NaHSe (sodium hydroselenide) [P2₁/m]; DFT (PBEsol); me* 0.26 m_0
vanadium iron arsenide VFeAs₂ [Pmc2₁], ↑↑↓↓ spin order; r2SCAN meta-GGA (remark: doubtful); energy referenced to the calculation started from parallel spins 134.0 meV per Fe atom
ruthenium nickel silicide RuNiSi [P4/nmm]; AM05+SOC; N(E) within ~0.2 eV of EF 1.126 states/eV per atom; largest single-site spin moment (m_max) 0.572 μ_B; max. abs. orbital moment on a single atom 0.036 μ_B
Zr3S4Te2 [P-3m1]; r2SCAN+D3(BJ) (remark: doubtful); cell volume per atom 25.3 Å3/atom
V2PdPtGe2 [Pmc21]; MACE-MPA-0 (machine-learned potential) (remark: not the ground state); wavenumber of the lowest-lying optical phonon at the Brillouin zone centre (negative if imaginary) 62.69 cm^-1
strontium uranium cadmium oxide Sr₂UCdO₆ [Fm-3m]; DFT (PBEsol); wavenumber of the lowest-lying optical phonon at the Brillouin zone centre (negative if imaginary) -206.2 cm^-1
C₁₈H₁₆S₂ [P2₁/c]; vdW-DF3-opt1; theoretical energy band gap 2.64 eV
Xe (xenon) [P6₃/mmc], at 2 GPa; HSE06+BSE; EB of the lowest-lying direct exciton 0.773 eV; E_opt (first bright exciton) 6.758 eV; refractive index at 589 nm including excitonic effects 1.797 [observed: Xe (solid, Fm-3m) at ambient pressure: exciton binding energy 1 eV (Γ(3/2) exciton series, VUV absorption exciton series), refractive index 1.49 (at 488 nm, 60 K)]
Ti₂V₂C₃N [R-3m]; HISS; theoretical energy band gap 0.00 eV
C₄H₄S₂ [P2₁]; HSE06+D3; theoretical smallest valence-to-conduction band gap at the same k-point 2.917 eV
RuCu2 [Cmcm]; r2SCAN+rVV10; N(E) within ~0.2 eV of EF 0.929 states/eV per atom
FeCoIn intermetallic [P3m1]; DFT-LDA; formation enthalpy 0.16 eV atom⁻¹
Fe3Al2Sn [P-3m1]; r2SCAN meta-GGA (remark: doubtful); wavenumber of the lowest-lying optical phonon at the Brillouin zone centre (negative if imaginary) 21.36 cm^-1
Nb₂GeAs₃ [P-4m2]; r2SCAN meta-GGA; formation enthalpy -0.47 eV atom⁻¹
Sr12Si3GeO4 [Pm], +3% uniaxial strain along [001]; PET-OMat-S (machine-learned potential); energy relative to the unstrained structure 4.461 meV/atom; uniaxial tensile stress (negative in compression) 1.702 GPa
CH3N3O2S [P-1], +3% uniaxial strain along [001]; HSE06+D3; theoretical smallest valence-to-conduction band gap at the same k-point 5.909 eV; hole effective mass (harmonic mean over directions) 4.956 m_0; energy relative to the unstrained structure 0.181 meV/atom; uniaxial tensile stress (negative in compression) 0.206 GPa